r²SCAN gives an O atom (bonded to 4 In; 3.63 Å from the defect) at an O vacancy holding two H (charge +2; as one H on metal and a hydroxyl; the missing O was bonded to 4 In; nearest metals In at 1.9 Å, In at 2.4 Å, In at 2.5 Å, In at 2.9 Å and Zn at 3.5 Å) in amorphous In-Zn oxide (In:Zn = 2:1) (remark: not checked against measurements; a learned potential made the glass; without the cell's charged background, about 0.2 eV higher per unit of positive charge; with the core hole its sign may differ) an initial-state O 1s binding-energy shift (relative to its element's mean in the defect-free film) of -0.27 eV and an initial-state O 1s binding-energy shift (relative to the same atom without the defect) of 0.10 eV. r²SCAN gives an extra F atom in amorphous Ru70Ta30 (in one cell, at the most stable site, with nearby atoms Ta 2.16, Ta 2.20, Ta 2.24, Ru 2.29 Å away) (remark: a most stable site has a host atom moved to another place, and a lower one may have been missed; a learned potential made the glass) a vibrational frequency of F in the fixed host (lowest of three modes) of 244 cm⁻¹, a vibrational frequency of F in the fixed host (middle of three modes) of 286 cm⁻¹ and a vibrational frequency of F in the fixed host (highest of three modes) of 362 cm⁻¹. rev-vdW-DF2 gives the cleavage of adsorbed Si3H8 to adsorbed SiH3SiHSiH3 plus adsorbed H on Ni/Si-terminated NiSi(111) precovered to 1.9 dmap per nm² (1.54 nm² cell, dmap: 1-dimethylamino-2-propoxide) (remark: this method missed its lab check on clean surfaces' barriers; the layer rearranges into a lower form than its reference; the layer has a lower arrangement that the search missed) a reverse activation barrier from the separately adsorbed products of 1.17 eV. transition-state theory with Eckart tunneling on PBE0-D3(BJ)//ωB97X-D3(BJ) gives the gas-phase reaction SiF4 + CH3SH → SiF3SCH3 + HF (remark: the same calculation in ωB97M-V missed its lab check on rates) a log10 of the rate constant in cm³ molecule⁻¹ s⁻¹ (100 °C, high-pressure limit) of -32.9, a log10 of the rate constant in cm³ molecule⁻¹ s⁻¹ (200 °C, high-pressure limit) of -28.9, a log10 of the rate constant in cm³ molecule⁻¹ s⁻¹ (300 °C, high-pressure limit) of -26.2 and a log10 of the rate constant in cm³ molecule⁻¹ s⁻¹ (400 °C, high-pressure limit) of -24.3. r²SCAN predicts that an added Sn atom in a-Pd80Si20 (relaxed from the largest voids, site-averaged) (remark: this method missed its lab check; a learned potential made the glass; single hops understate the barrier to diffusion) has a barrier of the easiest single hop of 0.99 eV. rev-vdW-DF2//r2SCAN+rVV10 predicts that the etch step *GaF2 + HF(g) → *GaF2-F + H (on 1 N) (HF splitting its H-F bond) on GaN (0001) slab carrying 0.75 F per top Ga (1.05 nm^2 surface supercell) (remark: not checked against measurements; the polar slab has an unscreened field) has an adsorption energy before reaction (negative if bound) of -1.03 eV. r²SCAN gives Hf on Al's site next to interstitial H in θ-Al2O3 (space group C2/m) (charge -1, Cs symmetry, local vibrational mode: the highest of 3) a share of the mode's kinetic energy (on the defect's H) of 0.97. r2SCAN+rVV10//rev-vdW-DF2 gives the reaction Ru(cymene)(chd)* → Ru(cymene)* + chd* on Ru(0001) precovered with 5.7 NH per nm² (1.59 nm² cell, chd: 1,3-cyclohexadiene, cymene: p-cymene) (remark: the same calculation in rev-vdW-DF2 missed its lab check on clean surfaces' barriers; the barrier may be too high, as the path starts above the reactants' lowest state) an activation barrier from the adsorbed reactant of 2.45 eV and an energy of the transition state relative to the gas-phase reactant of 1.07 eV.